DFT results

At the r2SCAN level, the orthorhombic BaO<sub>4</sub>TlV (101) surface in Pnma (2 O termination above Tl) shows a lowest empty surface level below the bottom of the conduction band of 0.11 eV and a half the trace of the surface stress tensor (tensile positive) of 0.5 N/m.